Calculated properties

| formula | case | functional | remark | activation energy relative to the separately adsorbed reactants [eV] |
|---|---|---|---|---|
| surface reaction H2O2(ads) + O(ads) → OOH(ads) + OH(ads) on Mo(110) bearing 10.7 preadsorbed O per nm² | lateral cell area: 1.12 nm² | rev-vdW-DF2 | this method missed its lab check on clean surfaces' barriers; an adsorbed state may be short-lived; the layer has a lower arrangement that the search missed; the layer rearranges into a higher form than its reference, and a lower one may exist; only an estimate, as no saddle converged | 0.53 |
| C6H6* + O* → cyclo[CCHCHCHCHCH]* + OH* on the Ir(100) surface | - | r²SCAN+rVV10//rev-vdW-DF2 | the same calculation in rev-vdW-DF2 missed its lab check | 1.11 |
| surface reaction SiF* + H* → HF* + Si* on the Rh(100) surface | - | rev-vdW-DF2 | this method missed its lab check | 2.14 |
| reaction Al(CH3)3Cl* + Cu* → Al(CH3)2Cl* + Cu(CH3)* on Al/Cu-terminated η2-CuAl(001) (axes b < c < a) | - | r²SCAN+rVV10//rev-vdW-DF2 | the same calculation in rev-vdW-DF2 missed its lab check | 0.59 |